DFT results

A (010) slab of Au2IrMg8 (C2/m) (top layer Au2IrMg8, then Au2IrMg8) was studied in r2SCAN, where its WF equals 3.84 eV. Within r2SCAN, a (100) slab of Ru2Th (Fd-3m) (top layer 2 Ru, then Th) is found to have a WF of 4.02 eV. Within r2SCAN, a (101) slab of Au2Si2Th (I4/mmm) (top layer Th, then Au) is found to have a WF of 2.72 eV. Within r2SCAN, a (111) slab of BIrPd (Fdd2) (top layer B, then Ir) is found to have a WF of 5.15 eV. Within r2SCAN, a (100) slab of ordered IrGe0.75Si0.25 (Pm) (top layer half a plane of Ge, then Ge, 2 Ir and Si) is found to have a WF of 4.57 eV. Within r2SCAN, a (101) slab of löllingite (As2Fe) (top layer As, then Fe) is found to have a WF of 4.93 eV. Within r2SCAN, the (001) surface of BaIrSn3 (I4mm) (ending in Ba over Sn) is found to have a WF of 2.23 eV. Within r2SCAN+rVV10, the (105) surface of BaMnSb2 (I4/mmm) (ending in Sb over Mn) is found to have a WF of 3.77 eV.